Computed values

MS2 predicts that trigonal Pd-Au-In-Sn compound PdAu₂InSn (P3m1) (on the lattice of CoAu2InSn) has a mean density of states in a window of roughly ±0.2 eV centred on EF of 0.321 states/eV per atom.
r2SCAN predicts that cubic lithium barium titanium hydride (LiBaTiH₆) (F4̄3m) has a mean density of states in a window of roughly ±0.2 eV centred on EF of 0.697 states/eV per atom, a spin polarization P close to the Fermi level of 100 % and a maximum atom-resolved spin moment of 0.783 Bohr magnetons.
AM05 predicts that hcp zirconium has a mean density of states in a window of roughly ±0.2 eV centred on EF of 1.006 states/eV per atom.
rev-vdW-DF2 predicts that cubic tantalum vanadium carbide (Ta₃VC₄) (Pm3̄m) has a mean density of states in a window of roughly ±0.2 eV centred on EF of 0.439 states/eV per atom.
vdW-DF2 predicts that cubic strontium titanium iron oxide (Sr₂TiFeO₆) (Fm3̄m) (+3% uniaxial strain along [110]) (remark: doubtful) has a mean density of states in a window of roughly ±0.2 eV centred on EF of 0.206 states/eV per atom, a spin polarization P close to the Fermi level of 47.56 % and a maximum atom-resolved spin moment of 3.152 Bohr magnetons.
PW91 predicts that Cr2PAs (P-6m2) has a mean density of states in a window of roughly ±0.2 eV centred on EF of 0.649 states/eV per atom, a Fermi-surface average of vF of 3.253 10⁵ m/s, a spin polarization P close to the Fermi level of 24.31 % and a maximum atom-resolved spin moment of 2.172 Bohr magnetons.
PBE gives orthorhombic CaHfAsBr (Pmm2) a mean density of states in a window of roughly ±0.2 eV centred on EF of 0.635 states/eV per atom and a Fermi-surface average of vF of 5.544 10⁵ m/s.
PBEsol+SOC predicts that monoclinic Pt-Cu compound PtCu₃ (C2/m) (-1.5% biaxial strain in the (100) plane) has a mean density of states in a window of roughly ±0.2 eV centred on EF of 0.402 states/eV per atom and a Fermi-surface average of vF of 5.802 10⁵ m/s.
PBE gives tetragonal Mn₆ZnGeC₂ (P4/mmm) (+6.75% shear strain between [100] and [001]) a mean density of states in a window of roughly ±0.2 eV centred on EF of 0.721 states/eV per atom, a spin polarization P close to the Fermi level of -40.58 % and a maximum atom-resolved spin moment of 2.167 Bohr magnetons.
PBEsol predicts that WCrN2 (P3m1) has a mean density of states in a window of roughly ±0.2 eV centred on EF of 0.459 states/eV per atom, a Fermi-surface average of vF of 2.642 10⁵ m/s, a spin polarization P close to the Fermi level of 45.23 % and a maximum atom-resolved spin moment of 1.455 Bohr magnetons.
WC predicts that hexagonal hafnium molybdenum nitride (HfMoN₂) (P6̄m2) (+1.5% biaxial strain in the (11-20) plane) has a mean density of states in a window of roughly ±0.2 eV centred on EF of 0.592 states/eV per atom.
PBE predicts that tetragonal iron carbide (Fe₃C₂) (I4/mmm) (+1% biaxial strain in the (001) plane) has a mean density of states in a window of roughly ±0.2 eV centred on EF of 0.979 states/eV per atom, a spin polarization P close to the Fermi level of -44.28 %, a maximum atom-resolved spin moment of 2.105 Bohr magnetons and an average in-plane stress (tensile positive) of 4.515 GPa.
PBEsol gives rhombohedral Ti-Fe-Pt compound Ti₂FePt₃ (R3̄m) (remark: doubtful) a mean density of states in a window of roughly ±0.2 eV centred on EF of 1.056 states/eV per atom, a spin polarization P close to the Fermi level of -41.11 % and a maximum atom-resolved spin moment of 2.497 Bohr magnetons.
r2SCAN+rVV10 gives trigonal titanium molybdenum selenide (TiMoSe₄) (P3̄m1) a mean density of states in a window of roughly ±0.2 eV centred on EF of 0.309 states/eV per atom.
PBEsol gives orthorhombic CsTiSSe (Pmm2) a mean density of states in a window of roughly ±0.2 eV centred on EF of 0.687 states/eV per atom, a Fermi-surface average of vF of 1.374 10⁵ m/s, a spin polarization P close to the Fermi level of 80.98 % and a maximum atom-resolved spin moment of 0.824 Bohr magnetons.
PBE predicts that orthorhombic tantalum zirconium niobium silicide (TaZr₂NbSi₄) (Pmmm) has a mean density of states in a window of roughly ±0.2 eV centred on EF of 0.526 states/eV per atom.
PBEsol predicts that tetragonal ZrCuSiAs (P4/nmm) has a mean density of states in a window of roughly ±0.2 eV centred on EF of 0.186 states/eV per atom.
PBE predicts that trigonal ruthenium cobalt silicide (RuCo₂Si₆) (P3̄m1) (+3% uniaxial strain along [0001], other dimensions held) has a mean density of states in a window of roughly ±0.2 eV centred on EF of 0.350 states/eV per atom.
PBEsol predicts that In6GeS (P-6m2) (at 2 GPa) has a mean density of states in a window of roughly ±0.2 eV centred on EF of 0.382 states/eV per atom.
PBEsol predicts that rhombohedral Ru-Co-Ni-Pt compound Ru₂CoNiPt₄ (R3̄m) has a mean density of states in a window of roughly ±0.2 eV centred on EF of 1.456 states/eV per atom, a spin polarization P close to the Fermi level of -18.52 % and a maximum atom-resolved spin moment of 1.716 Bohr magnetons.
rSCAN gives tetragonal Mn-Co-Sn compound Mn₃Co₃Sn₂ (P4̄m2) (-0.8% biaxial strain in the (001) plane) a mean density of states in a window of roughly ±0.2 eV centred on EF of 0.534 states/eV per atom, a spin polarization P close to the Fermi level of -17.13 % and a maximum atom-resolved spin moment of 3.443 Bohr magnetons.
RPBE predicts that trigonal W-Mo compound WMo₂ (P3̄m1) has a mean density of states in a window of roughly ±0.2 eV centred on EF of 0.553 states/eV per atom and a Fermi-surface average of vF of 7.562 10⁵ m/s.
PBEsol gives orthorhombic Ag-In-Sn compound Ag₆InSn (Pmm2) (+1.5% biaxial strain in the (100) plane, other dimensions held) a mean density of states in a window of roughly ±0.2 eV centred on EF of 0.312 states/eV per atom.
PBEsol gives Sc3NbN4 (Pm-3m) a mean density of states in a window of roughly ±0.2 eV centred on EF of 0.204 states/eV per atom, a G_VRH of 184.3 GPa, a Young's modulus (Voigt–Reuss–Hill average) of 443.2 GPa, a C11 of 526.4 GPa, a C12 of 109.2 GPa and a C44 of 169.6 GPa.
LDA gives hexagonal La-Ga compound LaGa₂ (P6/mmm) a mean density of states in a window of roughly ±0.2 eV centred on EF of 0.586 states/eV per atom and a Fermi-surface average of vF of 4.398 10⁵ m/s.
r2SCAN gives hcp Au (P63/mmc) a mean density of states in a window of roughly ±0.2 eV centred on EF of 0.288 states/eV per atom and a Fermi-surface average of vF of 13.66 10⁵ m/s.
PBEsol gives cubic Ti-Co compound TiCo (Pm3̄m) (-3% biaxial strain in the (001) plane) (remark: not the ground state) a mean density of states in a window of roughly ±0.2 eV centred on EF of 1.155 states/eV per atom, a Fermi-surface average of vF of 3.271 10⁵ m/s, a spin polarization P close to the Fermi level of 14.61 %, a maximum atom-resolved spin moment of 0.436 Bohr magnetons and an average in-plane stress (tensile positive) of -4.287 GPa.
r2SCAN+rVV10 predicts that trigonal AuSbSn₂ (P3̄m1) has a mean density of states in a window of roughly ±0.2 eV centred on EF of 0.445 states/eV per atom.
LAK gives tetragonal yttrium silver phosphide (YAg₂P₂) (I4/mmm) a mean density of states in a window of roughly ±0.2 eV centred on EF of 0.386 states/eV per atom.
r2SCAN predicts that cubic dipalladium silicide (Pd₂Si) (Fm3̄m) has a mean density of states in a window of roughly ±0.2 eV centred on EF of 0.562 states/eV per atom and a Fermi-surface average of vF of 5.805 10⁵ m/s.
r2SCAN predicts that rhombohedral GeScInTe₄ (R3m) has a mean density of states in a window of roughly ±0.2 eV centred on EF of 0.317 states/eV per atom.
PBE gives orthorhombic nickel zinc gallium antimonide (Ni₃Zn₃GaSb) (Amm2) (at 12 GPa) a mean density of states in a window of roughly ±0.2 eV centred on EF of 0.368 states/eV per atom.